C15 HfZn2 (Fd-3m) was studied in r2SCAN+rVV10, where its electric field gradient V_zz at the Zn site equals 3.52 10²¹ V/m², its η_Q(Zn) equals 0.00, its highest nuclear quadrupole resonance frequency for ⁶⁷Zn equals 3.12 MHz and its ⁶⁷Zn quadrupolar coupling constant (C_Q) equals 10.38 MHz.